Simulation summary

## U₃O₈ [Cmmm]
harmonic phonons (r2SCAN+U, with PBEsol+U's Born charges) results
r2SCAN+U frequency of the lowest zone-center optical mode (imaginary reported as negative): 44 cm-1
r2SCAN+U maximum zone-center phonon frequency without the nonanalytic correction: 720 cm-1
lowest phonon frequency at cell-doubling wave vectors (r2SCAN+U, negative if imaginary): -12 cm-1
upper limit of the r²SCAN+U phonon spectrum: 835 cm-1